NiGe (space group P213) by rSCAN => DOS near E_F (about ±0.4 eV) 0.445 states/eV per atom